Simulation summary

compound & symmetry & method & result & observed \\
\hline
beta-SeO2 & - & r2SCAN+rVV10 & ρ_calc 4.41 g/cc; ΔE vs. competing phases -194 meV per atom; crystal binding energy relative to isolated atoms 3.55 eV atom⁻¹ & SeO2 (selenolite, tetragonal, P42/mbc): density = 4.161 g/cm³ (299 K, X-ray diffraction) \\
YGe2 & Cmcm, orthorhombic & r2SCAN meta-GGA & ρ_calc 6.02 g/cc; ΔE vs. competing phases 31 meV per atom; Fermi-level density of states 0.40 per eV per atom & - \\